| Compound | Space group | Case | Theory | Remark | Result |
|---|---|---|---|---|---|
| zinc-blende indium(III) phosphide | F-43m | Gd_In defect | DD-RSH-CAM | - | only thermodynamically stable charge state 0.00 e |
| EtSH adsorbed on TiN(111), with a full layer of NH in the places of the next N | - | coverage 1.08 × 10¹⁴ cm⁻², molecular state | vdW-DF2 | not checked against measurements; an idealized termination | energy of adsorption, negative when adsorption is favorable -0.36 eV |
| wurtzite AlN co-doped with Ca (16.7% of cation sites) and Hf (16.7% of cation sites) | - | cell and ions relaxed to zero stress, single Al32Ca8Hf8N48 SQS cell | r2SCAN+rVV10 | - | average Born effective charge of Al perpendicular to the c axis 2.63 e; mean transverse (Born) effective charge Z*T of Al for displacement and polarization along c 2.74 e; average Born effective charge of Ca perpendicular to the c axis 2.18 e; mean transverse (Born) effective charge Z*T of Ca for displacement and polarization along c 2.24 e; average Born effective charge of Hf perpendicular to the c axis 3.49 e; mean transverse (Born) effective charge Z*T of Hf for displacement and polarization along c 3.81 e |
| In-Ga-Zn oxide (amorphous, 1:3:6 metal atomic ratio) | - | Zn atom (bonded to 3 O; 2.91 Å from the defect) at interstitial H (charge -1; as a hydroxyl; nearest metals Zn at 2.4 Å, Zn at 2.5 Å, Ga at 2.8 Å, Ga at 2.9 Å and Zn at 2.9 Å) | HSE06 on r2SCAN geometries | such values missed their lab check; a learned potential made the glass; it may ionize in a larger cell; metals trap two of the electrons, and in HSE06 such forms are almost never as stable as charge +1 | C_Q (e²qQ/h) of ⁶⁷Zn 50.4 MHz |